Calculated properties

tetragonal (P42/nmc) Hf0.5Zr0.5O2 with Y on 3.12% of the cation sites and P on 3.12% of the cation sites, stress-free, one quasi-random Hf15Zr15YPO64 cell by r2SCAN+rVV10 (remark: not checked against measurements) -> Hill bulk modulus 186 GPa, Hill shear modulus 47 GPa